DFT results

1. Ag5Se (P-62m), neutral Ag vacancy (next to 9 Ag and 3 Se), 36-atom cell, Ag-rich: r2SCAN (remark: doubtful) formation energy 0.07 eV
2. HfZr4TiN6 (P3m1), neutral vacant Zr site (site 2 of 4), 36-atom supercell, elemental reference states: MS0 (remark: doubtful: it includes the strain energy of another functional's geometry) formation energy 2.72 eV
3. Hf2IrAl3 (R-3m), neutral antisite Hf on the Al sublattice, 24-atom supercell, elemental reference states: r2SCAN formation energy 1.51 eV
4. Ca2PdCuAl4 (Amm2), neutral vacant Ca site (next to 10 Al and 3 Pd), 32-atom supercell, elemental reference states: SevenNet-0 (machine-learned potential) formation energy 1.96 eV
5. GaAlBP3 (Cm), neutral vacant Ga site (site 2 of 2), 36-atom supercell, elemental reference states: BLYP (remark: doubtful: it includes the strain energy of another functional's geometry) formation energy 3.26 eV
6. Mg5Zn (P4/mmm), neutral Mg vacancy (site 2 of 3), 54-atom cell, Zn-rich: r2SCAN (remark: doubtful) formation energy 1.01 eV
7. GeTe, neutral Ge vacancy in a sheet, 32-atom cell, Te-rich: HSE06 (remark: doubtful: it includes the strain energy of another functional's geometry) formation energy 1.77 eV
8. Sc6AlN7 (R-3), neutral vacant Sc site, 28-atom supercell, elemental reference states: MACE-MPA-0 (machine-learned potential) formation energy 7.87 eV
9. YScIn2N4 (I4/mmm), neutral vacant N site (next to 4 In, 1 Sc and 1 Y), 32-atom supercell, elemental reference states: r2SCAN formation energy 2.07 eV
10. MgHf2C (P6_3/mmc), neutral vacant Hf site, 32-atom supercell, elemental reference states: HSE06 (remark: doubtful: it includes the strain energy of another functional's geometry) formation energy 4.69 eV
11. NbPd9Al2 (P4/mmm), neutral vacant Nb site, 48-atom supercell, elemental reference states: PBEsol (remark: doubtful: the cells may differ in a second way, such as a distortion that only some of them made, so their differences needn't come from the stated change) formation energy 3.16 eV
12. Sc8Te (P-62m), neutral interstitial C atom, 27-site supercell, μ_Te at the Te-rich limit: PBEsol formation energy -1.27 eV
13. BaCu2O3 (Cmmm), neutral vacant O site (3-fold site), 36-atom supercell, elemental reference states: HSE06 (remark: doubtful: it includes the strain energy of another functional's geometry) formation energy 0.59 eV
14. Zr5P2Se4 (C2/m), neutral antisite P on the Se sublattice (6-fold site), 33-atom supercell, elemental reference states: r2SCAN+D3(BJ) formation energy -0.01 eV
15. CaRh3Sn2 (P6mm), neutral antisite Sn on the Rh sublattice, 36-atom supercell, elemental reference states: r2SCAN (remark: doubtful) formation energy 1.23 eV
16. Ga4Al3As6Sb (Cm), neutral antisite As on the Al sublattice (site 1 of 3), 56-atom supercell, elemental reference states: mBEEF (remark: doubtful: it includes the strain energy of another functional's geometry) formation energy 2.44 eV
17. Nb6RuAu (Pm-3), neutral Nb vacancy, 32-atom cell, from the pure elements: BEEF-vdW (remark: doubtful: it includes the strain energy of another functional's geometry) formation energy 2.84 eV
18. Hf3ZrC2Sn2 (P3m1), neutral Zr-on-Hf antisite (site 2 of 3), 32-atom cell, from the pure elements: r2SCAN+SOC formation energy -0.10 eV
19. Mg2PtGaO6 (R3), neutral Ga-on-Pt antisite, 40-atom cell, from the pure elements: PBEsol formation energy -1.79 eV
20. Cu14AlSn (Amm2), neutral vacant Cu site (site 7 of 7), 48-atom supercell, elemental reference states: r2SCAN formation energy 0.87 eV
21. IrPtSi (F-43m), neutral vacant Pt site, 48-atom supercell, elemental reference states: HSE06 (remark: doubtful: it includes the strain energy of another functional's geometry) formation energy 3.27 eV
22. BaRhIrSn2 (P4/nmm), neutral antisite Ir on the Rh sublattice, 30-atom supercell, elemental reference states: HSE06 (remark: doubtful: it includes the strain energy of another functional's geometry) formation energy 0.62 eV
23. Cs2TlTiCl6 (R-3), neutral vacant Cs site, 30-atom supercell, elemental reference states: PBEsol formation energy 2.60 eV
24. TaNbWAl9 (Fmm2), neutral antisite W on the Al sublattice (next to 8 Al, 2 Nb and 2 Ta), 36-atom supercell, elemental reference states: rMS-RPBEl (remark: doubtful: it includes the strain energy of another functional's geometry) formation energy 1.72 eV